According to r2SCAN meta-GGA, In2Cu4Ni5Sb (P3m1) has a theoretical band gap of 0.00 eV.
According to evGW0@r2SCAN, Mg2SnCdSe4 (C2/m) has a theoretical band gap of 0.97 eV.
According to HSE06 hybrid DFT, CdPb3Te4 (R-3m) ((0001) in-plane biaxial strain of -2.4%) has a theoretical band gap of 0.46 eV.
At the r2SCAN meta-GGA level, Ti5TeS3 (Cm) (on the lattice of Zr5TeS3) shows a theoretical band gap of 0.00 eV.
According to PBEsol+D3(BJ), CeAsSb (P4/nmm) has a theoretical band gap of 0.00 eV.
At the HSE06 hybrid DFT level, ZnGeSb (P-3m1) shows a theoretical band gap of 0.00 eV.
At the PBEsol+D3(BJ) level, LiKSO4 (I-4) (on the lattice of LiAgSO4) shows a theoretical band gap of 6.13 eV.
According to HSE06 hybrid DFT, GaAl3O4 (C2) (+2% biaxial (001) strain at constant perpendicular cell length) has a theoretical band gap of 3.37 eV.